Simulation summary

crystal  case  functional  remark  result
wurtzite GaN  Ge_Ga, charge +1, atom: Ga with 4 N at 1.93 to 1.99 Å, 3.2 Å from the defect  PBEsol ΔSCF on r²SCAN geometries  such values missed their lab check, which had only other elements  ΔEB(Ga 2p) relative to the perfect crystal 0.48 eV
monoclinic Ga₂O₃  N_O–N_O, charge 0, on the O site with 3 Ga at 1.84 to 1.94 Å, atom: Ga with 3 O at 1.84 to 1.87 Å and 1 N at 1.94 Å, 1.9 Å from the defect  r²SCAN ΔSCF  such values missed their lab check, which had only other elements  Ga 2p binding energy shift with respect to the corresponding site in the pristine bulk -0.08 eV; Ga 2p BE shift referenced to the mean over Ga sites in the pristine host -0.03 eV; initial-state component of the gallium 2p XPS chemical shift, referenced to the same crystallographic site in the defect-free host 0.09 eV; final-state contribution to the Ga 2p core-level shift relative to the same site in the perfect crystal -0.17 eV
a-InGaZnO₄ at a low density of 4.75 g/cm³  Ga atom (neighbours O at 1.81, 1.84 and 1.84 Å; H at 1.65 Å; nearest metal In at 2.97 Å; 1.65 Å from the defect) at an O vacancy holding one H (charge +1; as H on metal; the missing O was bonded to 1 Ga and 3 Zn; nearest metals Ga at 1.7 Å, Zn at 2.0 Å, Zn at 2.3 Å, Zn at 2.6 Å and Ga at 3.8 Å)  HSE06 ΔSCF on r²SCAN geometries  not checked against measurements; a learned potential made the glass; without the cell's charged background, about 0.2 eV higher per unit of positive charge  EB(Ga 2p) − ⟨EB(Ga 2p, defect-free film)⟩ 0.40 eV
Al₂O₃/Al₀.₂₅Ga₀.₇₅N(0001)  Ga atom (bonded to 3 N at 1.94 Å; 2.0 Å from the defect's centre; 6.0 Å into the Al0.25Ga0.75N from the interface at the Ga face (0001) of Al0.25Ga0.75N) at an N vacancy (charge +1; 6.1 Å into the Al0.25Ga0.75N from the interface at the N face (000-1) of Al0.25Ga0.75N) in a stack  HSE06 ΔSCF  atoms' shifts narrowly missed their lab check; one small model of the interface; the glass has partly ordered  Ga 2p CLS vs. the mean BE in the defect-free Al₀.₂₅Ga₀.₇₅N interior 0.65 eV